First-principles data

With transition-state theory on rev-vdW-DF2//r2SCAN+rVV10, we obtain for the reaction MoCl5 → MoCl4* + Cl* at a full inhibitor layer of 3-hexyne (bound by hexyne → C6H9* + ½ H2; 3.3 per nm²) on clean (110) facet of Mo (1.54 nm² cell, gas at 10 Pa) (remark: not checked against measurements; a product has no bond to the surface, and might desorb; each molecule is taken to wait as the bound ion; from a constrained structure, not a true saddle; the adsorbed precursor is ionized, so this holds only at about one per cell; the product can fall back, so it assumes a further step that takes 1 s; the top may be a constrained point on the way into the layer; with estimated vibrations) a log10 of the site-normalized net reaction rate in s⁻¹ at 250 °C, with competing channels neglected of 1.2, a log10 of the site-normalized net reaction rate in s⁻¹ at 400 °C, with competing channels neglected of -2.3 and a log10 of the site-normalized net reaction rate in s⁻¹ at 550 °C, with competing channels neglected of -4.4.
With transition-state theory on r2SCAN+rVV10, we obtain for the reaction [C4H7O2]* + Ru(tmm)(CO)3 → [C4H7O2]Ru(tmm)(CO)2* + CO (Ru(tmm)(CO)3 = tricarbonyl(trimethylenemethane)ruthenium) at a full inhibitor layer of butanoic acid (bound by nPrCOOH + OH* → C4H7O2* + H2O; 3.4 per nm²), less one molecule per cell, on OH-terminated amorphous SiO2 (4.1 OH nm⁻²) (1.45 nm² cell, gas at 10 Pa) (remark: not checked against measurements; an unconfirmed saddle; one patch of a glass that a learned potential made; the separated products may be too high; the slab has a lower form; with estimated vibrations) a log10 of the site-normalized net reaction rate in s⁻¹ at 150 °C, with competing channels neglected of -15.4, a log10 of the site-normalized net reaction rate in s⁻¹ at 250 °C, with competing channels neglected of -12.8 and a log10 of the site-normalized net reaction rate in s⁻¹ at 350 °C, with competing channels neglected of -11.0.
With DFT-r2SCAN, we obtain for crystalline germanium (Fd-3m) with 2.0×10²⁰ cm⁻³ of antimony impurities occupying 0.463% of the lattice sites (periodic array of neutral dopants, at the undoped r2SCAN lattice, no spin-orbit coupling, conduction band edge taken at L) (remark: not checked against measurements) a conduction band energy at the Γ point with respect to the CBM in the pristine host of -0.062 eV, a Δ(EΓ − Ec) of the Γ conduction valley on doping of 0.007 eV, an Ec(0.81 ΓX) − E_CBM in the undoped host of 0.346 eV and a doping-induced shift of the conduction band valley at 0.81 of the way from Γ to X relative to the band edge of -0.007 eV.
Calculations on a Ga atom (bonded to 5 O at 1.89 to 2.02 Å) in amorphous multicomponent oxide with In, Ga and Zn cations in a mole ratio of 1:2:1 (defect-free, quenched sample 1) with LAK on r2SCAN geometries (remark: such values missed their lab check; a learned potential made the glass) yield a C_Q(⁷¹Ga) of 14.9 MHz.
Calculations on AlCl3 adsorbed on Si(111), with one H on each top Si atom (coverage 0.87 per nm², intact) with r2SCAN+rVV10 (remark: not checked against measurements; counts from the monomer, though the vapour can be largely dimers) yield an adsorbate binding energy Eb (more negative = stronger binding) of -0.62 eV.
Calculations on an O atom (bonded to 3 In and 1 Zn; 2.54 Å from the defect) at interstitial H (charge -1; as H on metal; nearest metals Ga at 1.8 Å, In at 1.8 Å, Zn at 2.9 Å, In at 3.0 Å and In at 3.3 Å) in amorphous In-Ga-Zn oxide (In:Ga:Zn = 3:1:2) with LAK on r2SCAN geometries (remark: such values missed their lab check; a learned potential made the glass; usually not the lowest form at this charge) yield a NQCC C_Q for ¹⁷O of 1.96 MHz.
Calculations on Co substituting for W in free-standing monolayer 2H-WS2 with DFT-HSE06 (remark: a hybrid suits the metal reservoir poorly; a lower bound, as the guest's own compounds aren't counted; not checked against measurements) yield a defect formation energy in the neutral charge state, W-rich limit, hcp Co reference of 4.09 eV and a defect formation energy in the neutral charge state, S-rich limit, hcp Co reference of 1.34 eV.
With r2SCAN+rVV10//rev-vdW-DF2, we obtain for the reaction Al(dmap)I* → Al(dmap)* + I* on Al-terminated θ-CuAl2(001) (dmap: 1-dimethylamino-2-propoxide) (remark: the same calculation in rev-vdW-DF2 missed its lab check) an Ea from the adsorbed reactant of 0.38 eV.
With DFT-PBEsol, we obtain for monoclinic (P21/c) ZrO2 with Al on 6.25% of the cation sites and compensating vacancies on 1.56% of the O sites (clamped to the polar phase's (001) plane at +1% biaxial strain, in its own lowest orientation, one quasi-random Zr30Al2O63 cell) (remark: not checked against measurements) a mean strain-clamped static permittivity, electronic plus ionic of 19.6, a static permittivity normal to the film at fixed strain, with its long axis in the film's plane and its twofold axis in the film's plane of 22.6, a mean electronic dielectric constant of 5.16, a lowest principal static κ at fixed strain of 16.5, a middle principal static relative permittivity at fixed strain of 19.5 and a largest principal static dielectric constant at fixed strain of 22.7.
With r2SCAN+rVV10//rev-vdW-DF2, we obtain for the reaction Co(tmeda)Cl2* → Co(CH3N(CH3)CH2CHN(CH3)CH3)Cl2* + H* on Al/Co-terminated CoAl(110) (tmeda: tetramethylethylenediamine) (remark: this method puts whole depositions too far uphill; the energy of spin polarization is rev-vdW-DF2's; may be off by tenths of an eV, from the treatment of spin; the slab's lower magnetic state isn't used) a ΔE_rxn (species adsorbed separately) of -0.71 eV.
With LAK + Boltzmann transport with a constant mean free path, we obtain for Lu5Au2Te2 (lutetium gold telluride) [Cmce] (r2SCAN structure, axes b < c < a) (remark: the same calculation in r2SCAN missed its lab check; without dispersion, so weakly bound layers or chains may lie too far apart; so anisotropic that a polycrystal's value can lie far from the mean) an ordinary RH (B ∥ a, B → 0, 295 K) of 4.61 ×10⁻¹⁰ m³/C, an ordinary Hall effect (OHE) coefficient in a weak b-axis magnetic field at 295 K (negative for electrons) of -4.73 ×10⁻¹⁰ m³/C, a weak-field ordinary Hall constant at 295 K for a c-axis field (positive if hole-like) of 18.1 ×10⁻¹⁰ m³/C and an orientationally averaged weak-field ordinary Hall coefficient at 295 K of 5.98 ×10⁻¹⁰ m³/C.
With LAK on r2SCAN geometries, we obtain for an O atom (bonded to 2 In and 2 Ga at 2.01 to 2.34 Å) in InGaZnO4 (amorphous, quench rate = 3 K/ps) (defect-free, quenched sample 8) (remark: such values missed their lab check; a learned potential made the glass) a NQCC C_Q for ¹⁷O of -1.66 MHz.
Calculations on gaseous Ni(vtms)(CO)2 (name: dicarbonyl(vinyltrimethylsilane)nickel) with binary-encounter-Bethe (BEB) theory on Hartree-Fock orbitals with an ωB97M-V threshold (remark: not checked against measurements; its ionization threshold is unsure; Hartree-Fock's electronic state may differ from DFT's) yield a total electron-impact ionization cross section at 8 eV of 0.0287 Å², a total electron-impact ionization cross section at 10 eV of 0.215 Å², a total electron-impact ionization cross section at 12 eV of 0.670 Å², a total electron-impact ionization cross section at 15 eV of 2.16 Å², a total electron-impact ionization cross section at 20 eV of 6.54 Å² and a total electron-impact ionization cross section at 30 eV of 14.1 Å².
Calculations on Cu at a substitutional site (Cu(C)) in cubic diamond (carbon) (charge -2, spin 1/2, about Cs symmetry, nucleus: C with 3 C at 1.49 to 1.50 Å and 1 Cu at 1.79 Å, 1.79 Å from the atom with the most spin) with DD-PBE0 on HSE06 geometries yield an isotropic ¹³C hyperfine coupling constant of 85.7 MHz, a ¹³C anisotropic hyperfine parameter b (A∥ = a + 2b) of 34.4 MHz and a Voronoi spin population of the atom of 0.277 electrons.
With r2SCAN with HSE06 band edges, we obtain for Ca substituting for W (Ca(W)) in tungsten trioxide [P21/c] (in the growth that favours it most, with chemical potentials relative to the elements of -6.87 eV for Ca and -5.96 eV for W) (remark: not checked against measurements) an E_form at the VBM (q = -4) of 13.30 eV.
With binary-encounter-Bethe (BEB) theory on Hartree-Fock orbitals with an ωB97M-V threshold, we obtain for gaseous SiF3(dmp) (name: (3-dimethylaminopropyl)trifluorosilane) (remark: not checked against measurements) a peak total electron-impact ionisation cross-section of 18.9 Å² and an electron energy at the ionization cross section maximum of 90 eV.